Computed values

PET-MAD-S 1.6 (machine-learned potential) run on MgAgAs (space group P4/nmm) finished: lowest zone-center optical phonon frequency (negative if imaginary) = 45.48 1/cm